Computed values

SrAu2O4 in I41/a, no. 88 was studied in HSE06, where its calculated energy gap equals 3.26 eV.